DFT results

Ta(NMe2)5 adsorbed on fluorinated wurtzite ZnO(10-10), with 11.9 F per nm² (coverage 0.50 per nm², intact) was studied in r²SCAN+rVV10 (remark: the gap nearly closes, so it's sensitive to the cell and method; the surface is metastable, as it has a lower form; a bond of the surface opens), where its adsorbate charge state from Bader charge analysis (net charge, electron gain negative) equals 0.37 e and its vacuum level shift upon adsorption equals -1.36 eV.
Within rev-vdW-DF2, H$_{2}$ adsorbed on the Si-terminated NiSi$_{2}$(111) surface pre-covered by 7.8 H nm⁻² (1.15 nm² cell) is found to have a sum of net atomic Bader charges over the adsorbate of -0.01 e, a work function change upon adsorption, ΔΦ of -0.01 eV and a highest unscaled harmonic adsorbate frequency ω$_{max}$ of 4287 1/cm.
atomic Cl on the (110) facet of NiAl terminated by both Al and Ni, precovered with 3.2 CH$_{3}$CH(CH$_{2}$)CH$_{3}$ per square nanometre (0.94 nm² cell) was studied in rev-vdW-DF2, where its sum of net atomic Bader charges over the adsorbate equals -0.74 e, its work function change upon adsorption, ΔΦ equals 0.02 eV and its highest unscaled harmonic adsorbate frequency ω$_{max}$ equals 226 1/cm.
Within rev-vdW-DF2, adsorbed BH$_{3}$ on Mo(321) with preadsorbed (CH$_{3}$)$_{3}$CN at 3.0 per nm² (1.67 nm² cell) (remark: the layer rearranges into a lower form than its reference; the search may have missed a lower arrangement of the layer) is found to have a sum of net atomic Bader charges over the adsorbate of -0.89 e, a work function change upon adsorption, ΔΦ of 0.00 eV and a highest unscaled harmonic adsorbate frequency ω$_{max}$ of 1920 1/cm.